{"compound": "non-crystalline InGaZnO4", "system": "In atom (neighbours O at 2.02, 2.05, 2.08, 2.32 and 2.33 Å; nearest metal Ga at 3.13 Å; 5.38 Å from the defect) at an O vacancy (charge +1; the missing O was bonded to 1 Ga and 2 Zn; nearest metals Zn at 1.8 Å, Zn at 2.6 Å, Ga at 3.5 Å, Zn at 3.6 Å and Zn at 3.6 Å)", "method": "LAK on r2SCAN geometries", "remark": "a learned potential made the glass; it may ionize in a larger cell; this form is never the stable one in HSE06", "net s spin on the atom (in its PAW sphere) [electrons]": 0.001, "net p spin on the atom (in its PAW sphere) [electrons]": 0.000, "net d spin on the atom (in its PAW sphere) [electrons]": 0.000}